When CoAl2 (space group Cmmm, #65) is calculated with DFT (r2SCAN), the density of electronic states g(E) within roughly 0.2 eV on either side of the Fermi level is 0.393 states/eV per atom.

When Sn5C3Ge2 (space group P3m1, #156) is calculated with SCAN, the density of electronic states g(E) within roughly 0.2 eV on either side of the Fermi level is 0.171 states/eV per atom.

We ran WC on α-W2C (space group P-3m1, #164) and found that its density of electronic states g(E) within roughly 0.2 eV on either side of the Fermi level is 0.467 states/eV per atom and its average band velocity magnitude at E_F is 6.886 10⁵ m/s.

We ran rSCAN on HfWN2 (space group P3m1, #156) and found that its density of electronic states g(E) within roughly 0.2 eV on either side of the Fermi level is 0.234 states/eV per atom and its average band velocity magnitude at E_F is 2.262 10⁵ m/s.

We ran LAK on Cr3Si-type Ti3Pt and found that its density of electronic states g(E) within roughly 0.2 eV on either side of the Fermi level is 1.137 states/eV per atom.

When TaWMoN3 (space group R3, #146) ((0001) plane strained biaxially by -0.75%) is calculated with DFT (PBE), the density of electronic states g(E) within roughly 0.2 eV on either side of the Fermi level is 0.494 states/eV per atom, the total energy per atom referenced to zero strain is 2.421 meV/atom and the mean in-plane stress (negative in compression) is -5.131 GPa.

We ran rVV10 on Ge2V2Te5 (space group P-3m1, #164) ((0001) plane strained biaxially by -1.5%) and found that its density of electronic states g(E) within roughly 0.2 eV on either side of the Fermi level is 0.866 states/eV per atom, its DOS spin polarization near E_F is 95.30 %, its maximum site-projected spin moment is 2.005 μ_B, its total energy per atom referenced to zero strain is 2.983 meV/atom and its mean in-plane stress (negative in compression) is -1.039 GPa.

We ran DFT-LDA on Zn2CuGeO4 (space group R3m, #160) and found that its density of electronic states g(E) within roughly 0.2 eV on either side of the Fermi level is 0.353 states/eV per atom.

When Mg2Co3Cu3C2 (space group P-4m2, #115) (pressure: 2.5 GPa) is calculated with SCAN, the density of electronic states g(E) within roughly 0.2 eV on either side of the Fermi level is 0.523 states/eV per atom.

We ran PBE+D3(BJ) on AgAu5AlSn (space group R3m, #160) (constrained to the AgCu5AlSn lattice) and found that its density of electronic states g(E) within roughly 0.2 eV on either side of the Fermi level is 0.237 states/eV per atom.

We ran DFT-LDA on Zr2CN (space group R-3m, #166) and found that its density of electronic states g(E) within roughly 0.2 eV on either side of the Fermi level is 0.262 states/eV per atom and its average band velocity magnitude at E_F is 8.002 10⁵ m/s.

We ran DFT-LDA on Fe2PtCo (space group I4/mmm, #139) and found that its density of electronic states g(E) within roughly 0.2 eV on either side of the Fermi level is 1.222 states/eV per atom, its average band velocity magnitude at E_F is 2.857 10⁵ m/s, its DOS spin polarization near E_F is -14.08 % and its maximum site-projected spin moment is 2.501 μ_B.

We ran DFT (r2SCAN) on Hf2Ti3CN4 (space group R-3m) and found that its density of electronic states g(E) within roughly 0.2 eV on either side of the Fermi level is 0.362 states/eV per atom.

When B2 TiRu (space group Pm-3m, #221) (+1.2% uniaxial deformation along [110]) is calculated with DFT (r2SCAN), the density of electronic states g(E) within roughly 0.2 eV on either side of the Fermi level is 0.223 states/eV per atom, the average band velocity magnitude at E_F is 7.412 10⁵ m/s, the total energy per atom referenced to zero strain is 1.576 meV/atom and the uniaxial stress (+ tensile, − compressive) is 3.179 GPa.

When FeCoPdNi (space group Pmmm, #47) (-1.5% uniaxial deformation along [010]) is calculated with BLYP, the density of electronic states g(E) within roughly 0.2 eV on either side of the Fermi level is 0.704 states/eV per atom, the DOS spin polarization near E_F is -62.56 % and the maximum site-projected spin moment is 2.901 μ_B.

When Cr3NiAs4 (space group P-3m1, #164) is calculated with LAK, the density of electronic states g(E) within roughly 0.2 eV on either side of the Fermi level is 0.264 states/eV per atom, the DOS spin polarization near E_F is 73.32 % and the maximum site-projected spin moment is 3.343 μ_B.

We ran PBE+D3(BJ) on ReSSe (space group P-3m1) (on the lattice of WSSe) and found that its density of electronic states g(E) within roughly 0.2 eV on either side of the Fermi level is 0.709 states/eV per atom.

When Ba2SnTaO6 (space group P4/mmm) is calculated with PW91, the density of electronic states g(E) within roughly 0.2 eV on either side of the Fermi level is 0.097 states/eV per atom.

When SnGeSi (space group C2/m, #12) ((001) plane strained biaxially by -0.5%) is calculated with DFT-LDA, the density of electronic states g(E) within roughly 0.2 eV on either side of the Fermi level is 0.057 states/eV per atom, the total energy per atom referenced to zero strain is 0.521 meV/atom and the mean in-plane stress (negative in compression) is -0.676 GPa.

When CuCd (space group Pm-3m) (+0.5% biaxial strain in the (001) plane) is calculated with DFT (r2SCAN), the density of electronic states g(E) within roughly 0.2 eV on either side of the Fermi level is 0.249 states/eV per atom, the average band velocity magnitude at E_F is 14.53 10⁵ m/s, the total energy per atom referenced to zero strain is 0.403 meV/atom and the mean in-plane stress (negative in compression) is 0.626 GPa.

We ran DFT-LDA on Pt5InAs (space group P4/mmm, #123) and found that its density of electronic states g(E) within roughly 0.2 eV on either side of the Fermi level is 0.180 states/eV per atom.

We ran DFT (r2SCAN) on WPI (space group P-6m2, #187) and found that its density of electronic states g(E) within roughly 0.2 eV on either side of the Fermi level is 0.746 states/eV per atom.

We ran optB88-vdW on AlAg (space group Pm-3m, #221) and found that its density of electronic states g(E) within roughly 0.2 eV on either side of the Fermi level is 0.439 states/eV per atom and its average band velocity magnitude at E_F is 9.594 10⁵ m/s.

When PtPdSi2 (space group Pmn21) is calculated with DFT (PBEsol), the density of electronic states g(E) within roughly 0.2 eV on either side of the Fermi level is 0.227 states/eV per atom.

When Pt3TeSSe4 (space group Cm, #8) is calculated with DFT (r2SCAN), the density of electronic states g(E) within roughly 0.2 eV on either side of the Fermi level is 0.131 states/eV per atom.

We ran optB88-vdW on ordered Hf0.75Ti0.25N (space group R-3m, #166) ((0001) plane strained biaxially by +1%) and found that its density of electronic states g(E) within roughly 0.2 eV on either side of the Fermi level is 0.333 states/eV per atom, its total energy per atom referenced to zero strain is 3.310 meV/atom and its mean in-plane stress (negative in compression) is 4.455 GPa.

When CSi3 (space group P-4m2) (+0.75% shear strain between [100] and [001]) is calculated with GFN1-xTB (tight binding), the density of electronic states g(E) within roughly 0.2 eV on either side of the Fermi level is 0.102 states/eV per atom, the total energy per atom referenced to zero strain is 0.278 meV/atom and the stress in shear is 0.670 GPa.

We ran DFT (PBEsol) on FePb2 (space group P42/mnm, #136) and found that its density of electronic states g(E) within roughly 0.2 eV on either side of the Fermi level is 0.975 states/eV per atom, its DOS spin polarization near E_F is -47.29 % and its maximum site-projected spin moment is 1.234 μ_B.

We ran DFT (PBEsol) on Fe4Pt (space group R-3m, #166) and found that its density of electronic states g(E) within roughly 0.2 eV on either side of the Fermi level is 0.752 states/eV per atom, its DOS spin polarization near E_F is -52.89 % and its maximum site-projected spin moment is 2.737 μ_B.

When WO2 (space group P42/mnm, #136) (constrained to the GeO2 lattice) is calculated with DFT (PBEsol), the density of electronic states g(E) within roughly 0.2 eV on either side of the Fermi level is 0.517 states/eV per atom.

We ran WC on ordered Hf0.25Ti0.75Si0.5Ge0.5 (space group Pm, #6) (pressure: 3 GPa) and found that its density of electronic states g(E) within roughly 0.2 eV on either side of the Fermi level is 0.278 states/eV per atom.

We ran DFT (r2SCAN) on Cu2CoSnS4 (space group I-42m, #121) and found that its density of electronic states g(E) within roughly 0.2 eV on either side of the Fermi level is 0.069 states/eV per atom, its DOS spin polarization near E_F is -15.19 % and its maximum site-projected spin moment is 2.223 μ_B.